Calculated properties

According to HSE06+D3(BJ), C6F8O4 (space group P-1) (at 3 GPa) has a computed energy gap of 4.4 eV.
According to AM05, CoRh$_{2}$Y$_{2}$ (space group Immm, orthorhombic) (at a pressure of 15 GPa) has an average DOS within approximately ±0.2 eV of the Fermi level of 0.982 states/eV per atom, a spin polarization near E$_{F}$ of -46.45 % and a maximum local spin moment of 0.869 Bohr magnetons.
According to PBEsol, NbTi2Si3C6 (space group P3m1) has an average DOS within approximately ±0.4 eV of the Fermi level of 0.251 states/eV per atom.
At the HSE06 level, Cd$_{2}$S$_{2}$Se$_{3}$TeZn$_{4}$ (space group Cm, monoclinic) (+1% uniaxial deformation along [001]) shows a computed E$_{g}$ (direct) of 1.717 eV, an energy relative to the unstrained structure of 0.442 meV/atom and a uniaxial stress σ (positive in tension) of 0.673 GPa.
At the r2SCAN level, ZrAl3-type InPd$_{3}$ (space group I4/mmm, tetragonal) (biaxially strained by +1% in the (001) plane) shows a lattice strain Δd/d$_{0}$ of the (001) planes of -1.501 %.
According to evGW@r2SCAN, Ba4BiI5 (space group Immm) (+2.25% shear strain between [010] and [001]) has a computed energy gap of 2.8 eV.
At the MACE-MPA-0 (machine-learned potential) level, Mn2Fe2Co3 (space group Cm) shows an isotropic shear modulus μ (Hill approximation) of 57.91 GPa, a Young's modulus (Voigt–Reuss–Hill average) of 149.9 GPa, a Hill-averaged Poisson ratio of 0.294, a polycrystalline longitudinal sound velocity of 4.897 km s⁻¹, a transverse elastic wave velocity in the polycrystal of 2.645 km s⁻¹ and an elastic Debye temperature θ$_{D}$ of 390.4 K.
According to LDA, C$_{5}$Cl$_{3}$MnO$_{5}$Sn (space group P2$_{1}$/c, monoclinic) (biaxially strained by +2% in the (001) plane) has a computed E$_{g}$ (direct) of 3.381 eV.